## β-V2Mn2O7(110) surface, terminated by O over O and Mn, from the bulk band edges
r2SCAN+U results
electron affinity: 4.9 eV
measured: V2Mn2O7 (phase not stated): electron affinity 3.9 eV (film, n-type, undoped, UPS and optical gap)

## SrGe2F6(110) surface (C2/m), terminated by F over Ge, from the bulk band edges
HSE06 results
electron affinity: 1.9 eV

## cubic BAs(110) surface, terminated by BAs over BAs, from the bulk band edges
HSE06 results
electron affinity: 3.6 eV

## La2SnO5 (Pnma), (100) surface, ending in 2 O over LaSnO, from the bulk band edges
r2SCAN results
electron affinity: 1.8 eV

## ScAgP2S6(0001) surface (P-31c), terminated by 3 S over P, from the bulk band edges
HSE06 results
electron affinity: 3.8 eV

## HgMgO2(01-12) surface (R-3m), terminated by O over MgHg, from the bulk band edges
HSE06 results
electron affinity: 3.6 eV

## AgSiF5 (C2/c), (110) surface, ending in F over F, from the bulk band edges
r2SCAN results
electron affinity: 4.9 eV

## scheelite-type HfSiO4(001) surface, terminated by 2 O over HfSi, from the bulk band edges
HSE06 results
electron affinity: 2.1 eV

## PtAgAsS2(100) surface (Cmc2_1), terminated by PtAgAsS2 over PtAgAsS2, from the bulk band edges
HSE06 results
electron affinity: 5.1 eV

## In4AsP3(100) surface (P-43m), terminated by a half layer of AsP over 2 In, from the bulk band edges
HSE06 results
electron affinity: 4.4 eV

## CdMgSi2As4(101) surface (I-4), terminated by a half layer of As over Mg, from the bulk band edges
HSE06 results
electron affinity: 3.1 eV

## LiMg2RuH7 (P63/mmc), (10-11) surface, ending in H (out of MgH2) over MgH (out of MgH2), Li (out of LiMgH3) and 2 H, from the bulk band edges
r2SCAN results
electron affinity: 1.8 eV

## scheelite VLuO4(112) surface, terminated by O over 2 O, from the bulk band edges
r2SCAN results
electron affinity: 4.8 eV

## SnRh2MgO6(10-11) surface (R3), terminated by a half layer of O over Rh, O, O and Sn, from the bulk band edges
HSE06 results
electron affinity: 3.6 eV

## Ba3Zn6Si4TeO20 (C2/m), (010) surface, ending in half a plane of O over Si2O4, from the bulk band edges
r2SCAN results
electron affinity: 3.6 eV

## Sr2PrCu2GaO7 (Ima2), (310) surface, ending in Cu over Cu and Sr, from the bulk band edges
r2SCAN results
remark: 4f levels left out
electron affinity: 4.2 eV

## BiMg2VO6 (Cmcm), (221) surface, ending in half a plane of O over half a plane of O and O, from the bulk band edges
r2SCAN results
electron affinity: 3.5 eV

## Zr3As4O20(010) surface (P-1), terminated by O over O and O, from the bulk band edges
r2SCAN results
electron affinity: 7.0 eV

## BiScMoO6 (P-31c), (10-12) surface, ending in 2 O over O, from the bulk band edges
HSE06 results
electron affinity: 5.1 eV

## Ge3Te2Se (P3m1), (10-10) surface, ending in GeSe over GeTe, from the bulk band edges
HSE06 results
electron affinity: 4.0 eV

## MoZrScO6(100) surface (P4_2nm), terminated by O over 2 O, from the bulk band edges
r2SCAN+U results
electron affinity: 5.0 eV

## Ag2HgSiS4 (I-42m), (001) surface, ending in half a plane of Ag over 2 S, from the bulk band edges
HSE06 results
electron affinity: 4.1 eV

## TiIn2MgO6(11-20) surface (R3), terminated by 2 O over O, from the bulk band edges
r2SCAN results
electron affinity: 4.0 eV

## ZnTmCsTe3(010) surface (Cmcm), terminated by Cs over 2 Te, from the bulk band edges
r2SCAN+rVV10 results
remark: 4f levels left out
electron affinity: 1.0 eV